First-principles data

(111) surface of TiN with a full oxygen overlayer where the next nitrogen layer would lie and hydrogen on every third oxygen atom, Mo atom (in C8H27MoN4; bonded to 4 N, and to O of the surface) of reacted Mo(NMe2)4 (turned into C8H27MoN4 (with H3 from the slab, on O)), coverage = 1.08/nm2
functional: RPBE ΔSCF on r²SCAN+rVV10 geometries
remark: its lab check passed, but had no case like this; an idealized termination; its calibration, in a metal, may not carry over; other products may be lower; less sure for a transition metal in a compound
molybdenum 3d5/2 electron binding energy below the Fermi level after calibration against a single experimental peak: 227.70 eV

Au(111) with a terrace Cl coverage of 5.2 nm⁻², etch step *AuCl + *Cl → AuCl2(g) (the Au is an adatom, and takes Cl from the terrace), simulation cell with a 1.16 nm² cross-section parallel to the surface
functional: r²SCAN+rVV10
remark: not checked against measurements; the open-shell product is less sure
maximum energy climb along the path through desorption, from any state to a later one: 2.94 eV

BH2Cl on Mo(110)
functional: rev-vdW-DF2
ΔZPE of adsorption: 0.03 eV
adsorbate net charge from Bader charge analysis: -0.76 e
adsorption-induced work function shift Δφ for a surface area of 1.12 nm² per adsorbate: -0.11 eV
largest harmonic frequency of the adsorbed species: 1990 cm⁻¹

methyl-functionalized amorphous SiO2 (model of SiOCH) with 2.8 Si-CH3/nm² and 1.4 OH/nm², reaction OH* + phenol → OPh* + H2O, cell footprint 1.45 nm², gas pressure set to 10 Pa
functional: transition-state theory on HSE06-D3(BJ)//r²SCAN+rVV10
remark: r2SCAN+rVV10 missed its lab check on sticking probabilities; one patch of a glass that a learned potential made; the slab may have a lower form; with estimated vibrations
log10(r_net / s⁻¹) per site at 150 °C, competing reactions neglected: -9.0
log10(r_net / s⁻¹) per site at 250 °C, competing reactions neglected: -7.5
log10(r_net / s⁻¹) per site at 350 °C, competing reactions neglected: -6.6
log10(r_net / s⁻¹) per site at 450 °C, competing reactions neglected: -5.8

amorphous indium gallium oxide with an atomic In:Ga ratio of 1:1, Ga atom (bonded to 4 O; 2.98 Å from the defect) at interstitial H (charge -1; as a hydroxyl; nearest metals In at 2.4 Å, Ga at 2.5 Å, In at 2.5 Å, In at 2.7 Å and Ga at 3.0 Å)
functional: LAK on r²SCAN geometries
remark: such values missed their lab check; a learned potential made the glass; metals trap two of the electrons, and in HSE06 such forms are almost never as stable as charge +1; includes a lasting rearrangement of the glass
⁷¹Ga QCC (C_Q): -13.4 MHz

wet-etch step in which aqueous F⁻ together with NH4⁺ breaks the Ge-Si bond of GeH2(SiH3)-SiH3 (cluster model for SiGe), explicit solvation by 3 extra waters, 1 molar etchant in preassociated form, direct channel, not via an adduct
functional: r²SCAN-D4/SMD//B3LYP-D4
remark: this method missed its lab check
complexation free energy at 25 °C (reactant complex minus separated reactants): 30.5 kJ/mol
Gibbs energy of the first transition state relative to the separated reactants (Ge-F forms, Ge-O forms and Ge-Si breaks, 25 °C): 176.2 kJ/mol
ΔG(separated reactants → intermediate) at 25 °C, with the bond cleaved and a new substituent on the central atom: 172.1 kJ/mol
relative free energy of the second transition structure (H transfer) at 25 °C, with the sum of the isolated reactants set to zero: 164.2 kJ/mol
ΔG_PC relative to isolated reactants (T = 25 °C): 61.7 kJ/mol

CCC(ads) on Al-terminated CuAl2(001), θ phase
functional: rev-vdW-DF2
remark: the surface itself rearranges
shortest interfacial C–Al bond, adsorbate C to surface Al: 1.99 Å
internal C-C bond length of the adsorbate: 1.32 Å

the 180° domain wall on (10-10) in wurtzite ZnO, the zigzag inversion boundary IDB*, at -2% biaxial strain across the polar axis
functional: r2SCAN
remark: not checked against measurements
σ_DW: 190.5 mJ/m²
activation energy per unit area for moving the entire domain wall one step: 308.5 mJ/m²
ΔP (across the wall): 186.8 μC cm⁻²

amorphous InGaZnO4, In atom (bonded to 5 O; 3.88 Å from the defect) at an O vacancy (charge 0; the missing O was bonded to 2 In and 1 Zn; nearest metals In at 1.7 Å, In at 2.0 Å, Zn at 2.6 Å, Ga at 3.4 Å and Ga at 3.7 Å)
functional: LAK on r²SCAN geometries
remark: such values missed their lab check, which had only other elements; a learned potential made the glass; the sign means little, as η is near 1
¹¹⁵In quadrupole coupling C_Q (eQV_zz/h): -186 MHz

OH-terminated amorphous Ta2O5 (4.7 OH nm⁻²), reaction O-H* + HfCl4 → O-HfCl3* + HCl at a full inhibitor layer of acetylacetone (enol) (bound by Hacac + OH* → C5H7O2* + H2O; 3.1 per nm²), cell footprint 1.27 nm²
functional: rev-vdW-DF2//r²SCAN+rVV10
remark: not checked against measurements; one patch of a glass that a learned potential made; the slab has a lower form
E_TS − E(separated reactants): -0.85 eV
activation energy from the adsorbed state: 0.66 eV
ΔE_TS = E_TS(with inhibitor) − E_TS(without inhibitor), best site on each surface: 0.29 eV
ΔE, separated reactants → adsorbed products: -1.54 eV
energy of the separated products relative to the separated reactants: -1.18 eV

4H-SiC, iron incorporated on the silicon sublattice (Fe_Si), 4H polytype, charge +2, spin 1, on the hexagonal site of Si, about C3v symmetry, nucleus: C with 4 Si at 1.88 to 1.90 Å, 4.74 Å from the atom with the most spin, mean of 6 alike
functional: HSE06
remark: may be spin-contaminated
¹³C hyperfine tensor eigenvalue with the smallest absolute value: 0.85 MHz
principal ¹³C hyperfine coupling constant of intermediate magnitude: 1.03 MHz
¹³C hyperfine tensor eigenvalue with the largest absolute value: -1.96 MHz
core contribution to A_iso(¹³C): 1.59 MHz

single Mo adatom on Cu(100) with Ru in a quarter of its top layer
functional: r²SCAN+rVV10
remark: this method missed its lab check on metal adatoms; a lower site may have been missed; the adatom is metastable, as it's lower once it enters or rearranges the surface; the slab's magnetism may be an artefact; the added element's arrangement is assumed
E_ads (vs. isolated atom, negative = bound): -4.029 eV

amorphous Al2O3 with 7.2 F atoms/nm², Cl atom (bonded to Ta, and to Al of the surface; Cl-Ta 2.62 Å, Cl-surface Al 2.19 Å) of intact adsorbed TaCl5, coverage = 0.90/nm2
functional: r²SCAN ΔSCF on r²SCAN+rVV10 geometries
remark: its lab check passed, but had no case like this; one small patch, and a learned potential made the glass; the surface is metastable, as it has a lower form; a bond of the surface opens
E_B(Cl 2p3/2) (adsorbate-free surface E_vac = 0, calibrated to one experimental line): 206.06 eV

OH-terminated amorphous HfO2 (6.7 OH nm⁻²), reaction [C6H5N]H* + Hf(NMe2)4 → [C6H5N]Hf(NMe2)3* + HNMe2 (Hf(NMe2)4 = tetrakis(dimethylamido)hafnium) at a full inhibitor layer of aniline (bound by aniline + OH* → C6H6N* + H2O; 4.2 per nm²), less one molecule per cell,, cell footprint 1.19 nm²
functional: r²SCAN+rVV10
remark: one patch of a glass that a learned potential made
reacting H-N distance at the transition state (shorter of two): 1.18 Å
longer reacting H-N distance at the transition state: 1.46 Å
reacting Hf-N distance at the transition state (shorter of two): 2.20 Å
longer reacting Hf-N distance at the transition state: 4.00 Å

Cl adatom on Ir(111) precovered with 16.5 Si atoms per nm², 1.03 nm² of surface per periodic cell
functional: r²SCAN+rVV10//rev-vdW-DF2
remark: the same calculation in rev-vdW-DF2 missed its lab check on clean surfaces; the layer has a lower arrangement that the search missed; the layer is metastable
surface binding energy of the adsorbate, E_b (negative if bound): -3.91 eV
change in adsorbate binding energy from the clean surface (positive = weakened, negative = strengthened): -0.51 eV

isolated Al⁰–Rh⁰ atom pair, lowest state found, E(AB) − E(A) − E(B)
functional: scalar-relativistic LDA
remark: not checked against measurements
pair potential V(r) at r = 0.2 Å: 10587.5 eV
pair potential V(r) at r = 0.25 Å: 6484.9 eV
pair potential V(r) at r = 0.3 Å: 4247.2 eV
pair potential V(r) at r = 0.35 Å: 2947.0 eV
pair potential V(r) at r = 0.4 Å: 2111.3 eV
pair potential V(r) at r = 0.45 Å: 1515.6 eV